Relaxed structures from a DFT study of W on Si's site at the 90° Shockley partial in Si (Fd-3m)

They can include metastable forms and reference structures, such as a clean host or a free molecule. Learned potentials proposed many of the starting structures, and made any amorphous part.

The defect in the dipole's cell (Si575W, charge -1, net moment 1 μB), relaxed in r2SCAN:
576
Lattice="18.8433 -18.9121 -0.0004 21.0148 18.9121 -0.0003 0 0 15.3992" pbc="T T T"
Si 16.444 -13 0.037
Si 23.08 -12.993 0.043
Si 18.66 -12.209 0.035
Si 25.253 -12.16 0.038
Si 11.928 -9.852 0.027
Si 7.475 -6.655 0.047
Si 9.706 -5.787 0.044
Si 31.757 -2.817 0.044
Si 30.707 3.36 0.049
Si 30.712 5.787 0.043
Si 32.942 6.66 0.039
Si 26.257 9.055 0.002
Si 28.495 9.858 0.03
Si 15.161 12.175 0.016
Si 21.751 12.211 0.03
Si 17.333 13.01 0.023
Si 23.967 12.998 0.042
Si 21.001 -16.153 0.093
Si 16.523 -15.363 0.071
Si 9.696 -3.371 0.065
Si 5.063 -2.748 0.102
Si 37.879 -0.39 0.137
Si 35.579 0.375 0.124
Si 35.32 2.744 0.064
Si 8.648 2.896 0.128
Si 4.335 3.566 0.097
Si 17.222 15.364 0.056
Si 23.866 15.358 0.081
Si 19.401 16.169 0.072
Si 2.473 0.401 0.179
Si 4.732 -0.392 0.254
Si 9.094 0.618 0.53
Si 31.09 -0.599 0.62
Si 11.364 0.628 1.425
Si 28.909 -0.661 1.593
Si 15.749 -0.397 1.697
Si 26.389 -3.627 1.836
Si 13.151 -3.473 1.825
Si 19.901 -3.543 1.839
Si 28.588 -2.951 1.822
Si 15.452 -2.742 1.823
Si 22.136 -2.738 1.836
Si 22.389 -0.385 1.797
Si 18.014 0.391 1.765
Si 24.634 0.409 1.768
Si 18.29 2.739 1.821
Si 11.777 2.909 1.786
Si 20.526 3.546 1.839
Si 13.993 3.594 1.806
Si 14.054 5.933 1.844
Si 21.937 -9.855 1.92
Si 15.292 -9.841 1.925
Si 28.521 -9.797 1.87
Si 17.523 -9.057 1.916
Si 24.132 -9.053 1.913
Si 30.739 -6.788 1.867
Si 17.559 -6.694 1.878
Si 24.147 -6.714 1.878
Si 26.348 -5.955 1.86
Si 13.085 -5.854 1.878
Si 19.792 -5.903 1.874
Si 32.906 -5.948 1.934
Si 24.963 2.753 1.851
Si 27.261 3.494 1.86
Si 20.634 5.905 1.871
Si 27.333 5.87 1.9
Si 16.26 6.702 1.864
Si 22.868 6.697 1.883
Si 9.686 6.799 1.862
Si 16.28 9.047 1.896
Si 22.9 9.06 1.916
Si 11.906 9.809 1.869
Si 25.131 9.846 1.93
Si 18.476 9.855 1.909
Si 18.435 12.211 1.942
Si 17.676 -16.148 2.001
Si 19.876 -15.357 2.007
Si 13.085 -13.02 1.968
Si 19.777 -13.001 1.965
Si 15.312 -12.212 1.958
Si 21.974 -12.208 1.962
Si 10.813 -9.025 1.954
Si 10.827 -6.62 1.957
Si 6.318 -5.885 1.977
Si 32.842 -3.603 1.967
Si 6.245 -3.513 2.013
Si 34.982 -2.747 1.998
Si 8.466 -2.648 2.025
Si 31.943 2.668 2.012
Si 5.437 2.769 2.032
Si 34.168 3.519 1.993
Si 7.566 3.66 2.039
Si 7.508 5.992 1.969
Si 29.594 6.63 1.956
Si 29.608 9.035 1.957
Si 25.107 12.217 1.961
Si 20.633 13.006 1.956
Si 20.522 15.363 1.991
Si 22.722 16.153 2.008
Si 1.384 -0.4 2.086
Si 34.587 -0.401 2.126
Si 38.976 0.402 2.059
Si 5.809 0.423 2.198
Si 8.087 -0.311 2.387
Si 32.302 0.33 2.355
Si 12.379 -0.304 3.422
Si 27.989 0.31 3.546
Si 14.676 0.404 3.599
Si 12.028 -2.646 3.741
Si 19.078 -0.401 3.708
Si 25.713 -0.4 3.665
Si 21.328 0.408 3.727
Si 15 2.748 3.724
Si 17.225 3.532 3.749
Si 10.773 3.757 3.736
Si 18.635 -9.845 3.847
Si 25.223 -9.829 3.842
Si 20.849 -9.053 3.841
Si 27.42 -9.055 3.799
Si 14.167 -9.049 3.846
Si 14.198 -6.668 3.808
Si 20.881 -6.694 3.805
Si 27.421 -6.737 3.786
Si 29.641 -6.059 3.784
Si 16.453 -5.903 3.798
Si 23.094 -5.893 3.8
Si 29.637 -3.757 3.754
Si 16.553 -3.54 3.756
Si 23.193 -3.536 3.769
Si 18.814 -2.753 3.761
Si 25.41 -2.749 3.753
Si 28.386 2.657 3.772
Si 21.607 2.759 3.767
Si 23.867 3.55 3.779
Si 17.328 5.888 3.782
Si 23.97 5.912 3.81
Si 10.78 6.062 3.775
Si 13 6.738 3.774
Si 19.542 6.695 3.798
Si 26.224 6.682 3.826
Si 13.003 9.057 3.793
Si 19.573 9.054 3.828
Si 15.196 9.843 3.82
Si 21.787 9.849 3.843
Si 21.001 -16.153 3.938
Si 16.547 -15.352 3.924
Si 16.451 -12.992 3.888
Si 23.08 -12.995 3.892
Si 18.666 -12.205 3.885
Si 25.253 -12.162 3.888
Si 11.928 -9.85 3.878
Si 7.474 -6.652 3.898
Si 9.706 -5.785 3.894
Si 9.696 -3.369 3.915
Si 31.763 -2.872 3.922
Si 5.064 -2.746 3.946
Si 35.349 2.758 3.93
Si 30.723 3.379 3.913
Si 4.335 3.565 3.945
Si 30.713 5.796 3.893
Si 32.946 6.662 3.891
Si 26.254 9.061 3.856
Si 28.494 9.862 3.881
Si 15.162 12.182 3.851
Si 21.753 12.21 3.874
Si 17.339 13.005 3.872
Si 23.968 12.998 3.889
Si 17.237 15.358 3.914
Si 23.868 15.358 3.925
Si 19.415 16.163 3.926
Si 37.929 -0.392 4.003
Si 2.479 0.402 4.01
Si 35.663 0.398 4.04
Si 8.646 2.897 3.977
Si 4.736 -0.391 4.092
Si 31.312 -0.598 4.357
Si 9.09 0.618 4.38
Si 11.36 0.628 5.274
Si 29.071 -0.614 5.361
Si 15.75 -0.396 5.554
Si 22.414 -0.387 5.646
Si 18.015 0.392 5.629
Si 24.673 0.403 5.616
Si 11.775 2.909 5.635
Si 28.52 -9.801 5.721
Si 30.738 -6.793 5.715
Si 17.56 -6.692 5.729
Si 24.165 -6.695 5.728
Si 13.087 -5.853 5.729
Si 19.792 -5.902 5.726
Si 26.37 -5.926 5.707
Si 26.433 -3.588 5.679
Si 13.152 -3.472 5.676
Si 19.9 -3.542 5.692
Si 28.649 -2.903 5.661
Si 15.454 -2.741 5.676
Si 22.134 -2.737 5.691
Si 18.288 2.742 5.676
Si 24.975 2.75 5.697
Si 20.524 3.547 5.695
Si 27.277 3.483 5.707
Si 13.991 3.595 5.656
Si 14.053 5.933 5.695
Si 20.632 5.907 5.723
Si 27.339 5.864 5.746
Si 16.262 6.696 5.707
Si 22.865 6.699 5.739
Si 9.685 6.795 5.713
Si 16.285 9.037 5.733
Si 11.904 9.804 5.718
Si 13.09 -13.016 5.821
Si 19.786 -12.993 5.815
Si 15.318 -12.21 5.809
Si 21.983 -12.199 5.811
Si 15.294 -9.839 5.776
Si 21.947 -9.845 5.77
Si 17.525 -9.055 5.767
Si 10.815 -9.023 5.804
Si 24.142 -9.039 5.763
Si 10.828 -6.618 5.807
Si 32.918 -5.983 5.788
Si 6.314 -5.88 5.825
Si 32.857 -3.649 5.824
Si 34.182 3.524 5.85
Si 7.506 5.989 5.819
Si 29.597 6.634 5.807
Si 29.609 9.039 5.806
Si 22.897 9.063 5.768
Si 18.48 9.849 5.756
Si 25.128 9.85 5.783
Si 18.445 12.203 5.788
Si 25.104 12.221 5.813
Si 20.642 13 5.804
Si 20.539 15.356 5.839
Si 17.696 -16.14 5.853
Si 19.892 -15.349 5.857
Si 6.241 -3.509 5.862
Si 34.989 -2.76 5.851
Si 8.464 -2.647 5.875
Si 1.424 -0.399 5.929
Si 39.04 0.414 5.903
Si 31.96 2.659 5.869
Si 5.433 2.768 5.882
Si 7.563 3.658 5.889
Si 22.734 16.151 5.856
Si 34.629 -0.41 6.007
Si 5.798 0.42 6.049
Si 8.081 -0.31 6.237
Si 32.345 0.318 6.2
Si 12.374 -0.304 7.271
Si 28.093 0.31 7.382
Si 14.668 0.405 7.448
Si 25.788 -0.395 7.505
Si 27.422 -9.05 7.648
Si 27.427 -6.73 7.635
Si 29.646 -6.054 7.631
Si 23.104 -5.884 7.649
Si 29.654 -3.75 7.604
Si 16.558 -3.537 7.609
Si 23.21 -3.527 7.616
Si 18.821 -2.75 7.616
Si 25.433 -2.737 7.599
Si 12.025 -2.645 7.591
Si 19.102 -0.4 7.562
Si 21.367 0.404 7.587
Si 14.998 2.748 7.574
Si 28.41 2.662 7.624
Si 21.617 2.757 7.618
Si 17.22 3.539 7.6
Si 23.88 3.542 7.631
Si 10.771 3.756 7.586
Si 17.324 5.896 7.634
Si 10.778 6.06 7.626
Si 12.997 6.739 7.626
Si 13 9.06 7.646
Si 16.461 -12.984 7.739
Si 23.081 -12.993 7.744
Si 18.675 -12.199 7.735
Si 25.254 -12.16 7.738
Si 11.932 -9.844 7.728
Si 18.641 -9.839 7.697
Si 25.226 -9.826 7.692
Si 14.172 -9.045 7.697
Si 20.856 -9.047 7.691
Si 14.201 -6.664 7.659
Si 20.889 -6.688 7.654
Si 7.471 -6.646 7.744
Si 16.456 -5.9 7.65
Si 9.704 -5.783 7.743
Si 30.722 5.808 7.741
Si 23.974 5.907 7.66
Si 19.54 6.697 7.65
Si 26.228 6.674 7.676
Si 32.955 6.67 7.743
Si 19.571 9.055 7.681
Si 26.255 9.057 7.704
Si 15.207 9.81 7.663
Si 21.786 9.851 7.696
Si 28.49 9.87 7.725
Si 15.186 12.135 7.687
Si 21.752 12.211 7.729
Si 17.351 12.99 7.718
Si 23.967 13 7.743
Si 21.002 -16.152 7.793
Si 16.564 -15.344 7.775
Si 9.694 -3.368 7.764
Si 31.793 -2.904 7.768
Si 5.064 -2.746 7.801
Si 38.001 -0.391 7.833
Si 35.371 2.766 7.782
Si 8.645 2.896 7.828
Si 30.74 3.392 7.762
Si 4.336 3.566 7.798
Si 17.258 15.342 7.758
Si 23.868 15.36 7.781
Si 19.431 16.157 7.769
Si 2.474 0.402 7.877
Si 35.773 0.416 7.859
Si 4.732 -0.391 7.952
Si 31.366 -0.629 8.182
Si 9.087 0.618 8.23
Si 11.357 0.627 9.125
Si 29.152 -0.602 9.248
Si 15.747 -0.395 9.398
Si 26.446 -3.576 9.529
Si 13.15 -3.471 9.524
Si 19.918 -3.536 9.543
Si 28.662 -2.883 9.505
Si 15.451 -2.74 9.524
Si 22.16 -2.731 9.544
Si 22.477 -0.386 9.504
Si 18.009 0.395 9.468
Si 24.771 0.391 9.489
Si 18.289 2.744 9.523
Si 24.994 2.746 9.549
Si 11.774 2.908 9.486
Si 20.526 3.549 9.542
Si 13.99 3.594 9.506
Si 14.053 5.933 9.545
Si 15.301 -9.831 9.626
Si 21.949 -9.843 9.621
Si 28.519 -9.798 9.571
Si 17.532 -9.049 9.618
Si 24.145 -9.034 9.613
Si 30.735 -6.778 9.572
Si 17.568 -6.687 9.58
Si 24.172 -6.689 9.578
Si 32.943 -6.046 9.616
Si 13.086 -5.851 9.578
Si 19.802 -5.896 9.576
Si 26.378 -5.917 9.557
Si 32.912 -3.735 9.62
Si 27.291 3.474 9.564
Si 20.633 5.908 9.572
Si 27.345 5.859 9.596
Si 16.259 6.7 9.565
Si 22.867 6.698 9.587
Si 29.593 6.657 9.644
Si 9.684 6.798 9.563
Si 16.282 9.043 9.598
Si 22.898 9.062 9.618
Si 29.606 9.053 9.648
Si 11.9 9.815 9.572
Si 18.479 9.849 9.61
Si 25.13 9.847 9.632
Si 18.441 12.202 9.646
Si 17.689 -16.144 9.714
Si 19.886 -15.351 9.712
Si 13.104 -13.004 9.672
Si 19.785 -12.994 9.668
Si 15.328 -12.201 9.66
Si 21.982 -12.198 9.663
Si 10.815 -9.018 9.653
Si 10.827 -6.615 9.656
Si 6.316 -5.883 9.678
Si 6.242 -3.512 9.714
Si 35.014 -2.777 9.688
Si 8.464 -2.648 9.726
Si 31.986 2.689 9.712
Si 5.434 2.769 9.734
Si 34.204 3.537 9.704
Si 7.564 3.66 9.74
Si 7.506 5.991 9.67
Si 25.104 12.219 9.663
Si 20.637 13.002 9.659
Si 20.532 15.359 9.7
Si 22.728 16.153 9.713
Si 1.405 -0.399 9.799
Si 34.777 -0.41 9.801
Si 39.009 0.406 9.79
Si 5.8 0.421 9.903
Si 32.568 0.375 9.858
Si 8.081 -0.311 10.089
Si 12.375 -0.304 11.12
Si 14.67 0.405 11.296
Si 12.025 -2.645 11.441
Si 19.093 -0.399 11.395
Si 25.903 -0.403 11.397
Si 28.284 0.275 11.372
Si 21.352 0.406 11.408
Si 14.999 2.748 11.423
Si 17.222 3.538 11.45
Si 10.772 3.756 11.436
Si 18.641 -9.842 11.548
Si 25.226 -9.823 11.543
Si 14.172 -9.042 11.546
Si 20.856 -9.046 11.541
Si 27.422 -9.046 11.499
Si 14.201 -6.663 11.507
Si 20.896 -6.686 11.505
Si 27.426 -6.724 11.488
Si 29.637 -6.027 11.49
Si 16.456 -5.899 11.497
Si 23.113 -5.88 11.501
Si 29.618 -3.712 11.476
Si 16.557 -3.537 11.454
Si 23.233 -3.522 11.471
Si 31.806 -3.028 11.518
Si 18.819 -2.749 11.458
Si 25.465 -2.731 11.463
Si 28.431 2.653 11.478
Si 21.618 2.758 11.462
Si 23.882 3.542 11.474
Si 17.325 5.894 11.487
Si 23.976 5.906 11.507
Si 10.778 6.061 11.476
Si 12.997 6.739 11.474
Si 19.54 6.697 11.5
Si 26.231 6.673 11.523
Si 13 9.059 11.494
Si 19.571 9.056 11.533
Si 15.199 9.83 11.53
Si 21.786 9.85 11.546
Si 21.002 -16.152 11.645
Si 16.54 -15.357 11.631
Si 16.452 -12.994 11.593
Si 23.081 -12.992 11.594
Si 18.668 -12.203 11.587
Si 25.254 -12.158 11.589
Si 11.934 -9.839 11.575
Si 7.473 -6.652 11.598
Si 9.705 -5.785 11.594
Si 9.694 -3.37 11.615
Si 35.346 2.739 11.649
Si 30.721 3.44 11.587
Si 4.335 3.567 11.648
Si 30.72 5.837 11.564
Si 32.955 6.679 11.588
Si 26.256 9.055 11.553
Si 28.494 9.862 11.58
Si 15.169 12.162 11.571
Si 21.751 12.211 11.581
Si 17.342 12.996 11.575
Si 23.967 12.999 11.593
Si 17.241 15.345 11.626
Si 23.866 15.359 11.632
Si 19.415 16.162 11.631
Si 5.063 -2.747 11.652
Si 31.796 -0.74 11.745
Si 37.927 -0.393 11.722
Si 2.475 0.402 11.732
Si 8.645 2.896 11.678
Si 4.733 -0.392 11.803
Si 35.66 0.372 11.812
Si 9.088 0.617 12.081
Si 11.359 0.627 12.975
Si 15.75 -0.396 13.245
Si 22.431 -0.386 13.324
Si 18.013 0.393 13.313
Si 24.701 0.391 13.287
Si 11.776 2.909 13.335
Si 28.517 -9.801 13.419
Si 30.728 -6.789 13.415
Si 17.562 -6.691 13.427
Si 24.186 -6.676 13.43
Si 13.086 -5.853 13.428
Si 19.795 -5.9 13.422
Si 26.395 -5.89 13.413
Si 13.151 -3.473 13.374
Si 19.907 -3.541 13.385
Si 26.5 -3.54 13.394
Si 28.715 -2.78 13.412
Si 15.452 -2.741 13.372
Si 22.143 -2.735 13.382
Si 29.361 -0.472 13.375
Si 18.29 2.743 13.371
Si 24.987 2.741 13.393
Si 20.527 3.547 13.388
Si 27.288 3.47 13.407
Si 13.991 3.594 13.355
Si 14.053 5.933 13.394
Si 20.634 5.907 13.421
Si 27.345 5.854 13.442
Si 16.259 6.701 13.416
Si 22.867 6.698 13.434
Si 9.683 6.795 13.412
Si 11.899 9.808 13.416
Si 13.083 -13.021 13.517
Si 19.785 -12.993 13.517
Si 15.309 -12.211 13.508
Si 21.983 -12.195 13.512
Si 15.294 -9.839 13.475
Si 21.953 -9.839 13.471
Si 17.525 -9.055 13.466
Si 10.815 -9.024 13.504
Si 24.15 -9.025 13.463
Si 10.828 -6.619 13.506
Si 32.904 -5.978 13.496
Si 6.316 -5.884 13.528
Si 32.848 -3.644 13.517
Si 34.971 -2.735 13.535
Si 31.889 2.647 13.502
Si 34.129 3.516 13.54
Si 7.505 5.989 13.519
Si 29.602 6.63 13.503
Si 16.281 9.045 13.452
Si 29.61 9.033 13.505
Si 22.899 9.062 13.467
Si 25.131 9.847 13.481
Si 18.477 9.853 13.462
Si 18.437 12.207 13.499
Si 25.105 12.218 13.513
Si 20.635 13.003 13.51
Si 20.527 15.359 13.55
Si 17.685 -16.146 13.561
Si 19.883 -15.35 13.561
Si 6.242 -3.512 13.565
Si 8.464 -2.648 13.576
Si 1.401 -0.401 13.648
Si 39.006 0.405 13.636
Si 5.435 2.767 13.583
Si 7.564 3.658 13.59
Si 22.725 16.151 13.563
Si 34.351 -0.428 13.655
W 31.845 0.219 13.847
Si 5.801 0.42 13.753
Si 8.083 -0.311 13.94
Si 12.378 -0.305 14.969
Si 27.939 0.305 15.124
Si 14.673 0.404 15.145
Si 19.09 -0.402 15.245
Si 25.686 -0.403 15.236
Si 27.422 -9.049 15.347
Si 27.427 -6.729 15.336
Si 29.646 -6.052 15.337
Si 16.453 -5.902 15.347
Si 23.094 -5.893 15.347
Si 29.65 -3.749 15.319
Si 16.556 -3.54 15.304
Si 23.198 -3.539 15.312
Si 18.818 -2.752 15.306
Si 25.415 -2.75 15.301
Si 12.027 -2.646 15.29
Si 21.347 0.405 15.255
Si 28.372 2.643 15.349
Si 15 2.748 15.272
Si 21.614 2.757 15.31
Si 17.223 3.536 15.299
Si 23.876 3.542 15.318
Si 10.774 3.758 15.286
Si 17.326 5.893 15.336
Si 10.78 6.062 15.325
Si 12.998 6.74 15.323
Si 19.541 6.697 15.349
Si 13 9.061 15.342
Si 18.634 -9.848 15.395
Si 25.225 -9.826 15.392
Si 20.848 -9.054 15.389
Si 14.167 -9.049 15.395
Si 14.199 -6.668 15.357
Si 20.882 -6.696 15.352
Si 23.975 5.906 15.354
Si 26.23 6.674 15.368
Si 19.571 9.056 15.382
Si 15.195 9.839 15.378
Si 21.786 9.85 15.395
